Simulation summary

| Compound | Symmetry | Functional | Result | experiment |
|---|---|---|---|---|
| LaMo2O6 | C2/m | r2SCAN+U | calculated density 5.78 g/cc; energy relative to competing phases 38 meV atom⁻¹ | - |
| Sr1 Te2 Zn1 | Pnma, No. 62 | r²SCAN | calculated density 4.98 g/cc; energy relative to competing phases 181 meV atom⁻¹; cohesive energy (E_coh) 3.08 eV/atom | - |
| Mg2 N6 Ti3 V1 | P2/c, No. 13 | r²SCAN | calculated density 4.72 g/cc; energy relative to competing phases 6 meV atom⁻¹; cohesive energy (E_coh) 5.83 eV/atom; DOS at the Fermi level 0.12 per eV per atom | - |
| Hf2TiN4 | Pbam | r²SCAN | calculated density 9.90 g/cc; energy relative to competing phases 61 meV atom⁻¹; cohesive energy (E_coh) 6.98 eV/atom | - |
| Cu2PtRuO5 | P2/m | r²SCAN | calculated density 8.26 g/cc; cohesive energy (E_coh) 4.58 eV/atom; DOS at the Fermi level 0.241 per eV per atom | - |
| Ge1 Si3 | C2/m, No. 12 | r²SCAN | calculated density 3.14 g/cc; energy relative to competing phases 6 meV atom⁻¹; cohesive energy (E_coh) 4.46 eV/atom | - |
| Co1 Ga1 Ni3 Ti2 Zn1 | R3m, No. 160 | r²SCAN | calculated density 7.82 g/cc; energy relative to competing phases 10 meV atom⁻¹; cohesive energy (E_coh) 4.51 eV/atom; DOS at the Fermi level 0.66 per eV per atom | - |
| K1 Po2 Zn2 | P-1, No. 2 | r²SCAN | calculated density 5.89 g/cc; energy relative to competing phases 99 meV atom⁻¹; cohesive energy (E_coh) 2.09 eV/atom | - |
| Ga1 Hf1 N2 | Cm, No. 8 | r²SCAN | calculated density 9.28 g/cc; energy relative to competing phases 57 meV atom⁻¹; cohesive energy (E_coh) 5.95 eV/atom; DOS at the Fermi level 0.11 per eV per atom | - |
| Co3 Ga1 Ge3 | C2, No. 5 | r²SCAN | calculated density 8.08 g/cc; cohesive energy (E_coh) 4.13 eV/atom; DOS at the Fermi level 0.09 per eV per atom | - |
| Mg3AgSb3 | P3m1 | r2SCAN+rVV10 | calculated density 5.16 g/cc; energy relative to competing phases 35 meV atom⁻¹; cohesive energy (E_coh) 2.75 eV/atom; DOS at the Fermi level 0.13 per eV per atom | - |
| Hf1 P1 | P63/mmc, No. 194 | r2SCAN+rVV10 | calculated density 9.53 g/cc; cohesive energy (E_coh) 6.48 eV/atom; DOS at the Fermi level 0.445 per eV per atom | Hf1 P1 (hexagonal, P63/mmc): density = 9.78 g/cm³ (theoretical (X-ray) density) |